MoSi2 (space group I4/mmm), dissolved Na, rich limits set by the pure elements or spontaneous vacancies, ignoring other compounds by optB86b-vdW on r2SCAN geometries (remark: the same calculation in r2SCAN missed its lab check; may not be converged with the cell's size; this route is in doubt) => equilibrium activation energy of diffusion by Si vacancies, from its most stable site (Mo-rich) 2.56 eV, equilibrium activation energy of diffusion by Si vacancies, from its most stable site (Si-rich) 3.31 eV